Computed values

r²SCAN predicts that Ru4Al3Ge [Pmmm] has a shear modulus of 118 GPa, a Young's modulus of 303 GPa, a Poisson ratio of 0.28, a density of 8.72 g/cm³, a hydrostatic bulk modulus of 228 GPa and a universal anisotropy index of 0.03.

r²SCAN predicts that Hf₂Ti₄Ge₃N₃ [C2/c] has a theoretical band gap of 0.0 eV.

r2SCAN+U+rVV10 predicts that NiSe₂O₅ [C2/c] has a field gradient Vzz (Ni) of 14.2 ×10²¹ V/m², a field gradient's asymmetry (Ni) of 0.07, a quadrupole coupling size (Ni) of 55.8 MHz, a highest NQR line (Ni) of 27.9 MHz, a field gradient Vzz (Se) of -41.0 ×10²¹ V/m² and a field gradient's asymmetry (Se) of 0.51.

r2SCAN+rVV10 predicts that Y₂TeSe₂ [Immm] has an elastic constant (C11) of 87.2 GPa, an elastic constant (C12) of 23.5 GPa, an elastic constant (C13) of 24.0 GPa, an elastic constant (C22) of 133 GPa, an elastic constant (C23) of 27.0 GPa and an elastic constant (C33) of 51.6 GPa.

r²SCAN gives CuZnRuO₄ [Imma] a shear modulus of 51.9 GPa, a Young's modulus of 141 GPa, a Poisson ratio of 0.36, a density of 6.39 g/cm³, a hydrostatic bulk modulus of 168 GPa and a universal anisotropy index of 0.53.

r²SCAN predicts that La₄RuAu [C2/c] has a states at the Fermi level of 0.96 per eV per atom.

r²SCAN gives PdPtCuAl [Pmmm] an interband ε2 (0.5 eV) of 21, an interband ε2 (0.75 eV) of 37, an interband ε2 (1 eV) of 55, an interband ε2 (1.25 eV) of 42, an interband ε2 (1.5 eV) of 31 and an interband ε2 (2 eV) of 22.

r2SCAN+U predicts that Y₂NiMnO₆ [P2₁/c] has a field gradient Vzz (Y) of -7.15 ×10²¹ V/m², a field gradient's asymmetry (Y) of 0.28, a field gradient Vzz (Ni) of -1.60 ×10²¹ V/m², a field gradient's asymmetry (Ni) of 0.54, a quadrupole coupling size (Ni) of 6.27 MHz and a highest NQR line (Ni) of 3.28 MHz.

r²SCAN predicts that Co3Ge2 [P-6m2] has a plasma frequency of 2.50 eV, a rms Fermi velocity of 1.84 ×10⁵ m/s, a resistivity times mean free path of 16.5 ×10⁻¹⁶ Ω m², a lowest plasma frequency of 1.75 eV, a highest plasma frequency of 2.80 eV and a resistivity times mean free path along best axis of 13.8 ×10⁻¹⁶ Ω m².

r²SCAN gives Mn₂PdAu₅ [Pbam] a mean Bader basin volume (Mn) of 11.1 Å³, a mean Bader basin volume (Pd) of 16.4 Å³ and a mean Bader basin volume (Au) of 18.9 Å³.

r²SCAN gives Pd6Cu2Ag [P-6m2] a permittivity at 633 nm (ε1) of -9.6 and a permittivity at 633 nm (ε2) of 17.

r²SCAN gives ordered Sr₀.₅Ca₀.₅ZnGa [P3̄m1] (remark: metallic, and in good metals electrons carry most of the heat) a bulk over shear modulus of 1.26, a longitudinal sound speed of 4.53 km/s, a transverse sound speed of 2.81 km/s, a mean sound speed of 3.10 km/s, a Debye temperature of 327 K and a minimum lattice thermal conductivity of 0.71 W/(m K).

r²SCAN gives TlScSb₂O₈ [Cmmm] an electron density of states mass of 0.30 m_e, an effective density of conduction states at 300 K of 4.1e+18 per cm³, a distance to the next conduction band of 2.54 eV, a hole mass of 2.0 m_e, a hole density of states mass of 2.1 m_e and an effective density of valence states at 300 K of 7.7e+19 per cm³.

r²SCAN predicts that Sc8IrGa2 [C2/m] has an electrons per atom (filled shells, Sc 3d) of 1.8, a band centre from the Fermi level (filled shells, Sc 3d) of -1.47 eV, an electrons per atom (filled shells, Ir 5d) of 8.0, a band centre from the Fermi level (filled shells, Ir 5d) of -3.18 eV, an electrons per atom (filled shells, Ga 4s) of 1.3 and a band centre from the Fermi level (filled shells, Ga 4s) of -6.63 eV.

r2SCAN+rVV10 gives C10H5IO3 [P-1] a shear modulus of 6.0 GPa, a Young's modulus of 15.9 GPa, a Poisson ratio of 0.33, a density of 2.33 g/cm³, a hydrostatic bulk modulus of 13.9 GPa and a universal anisotropy index of 3.9.

r²SCAN gives Ba8Ag2In [C2/m] (remark: elastically unstable) an elastic constant (C46) of 0.3 GPa.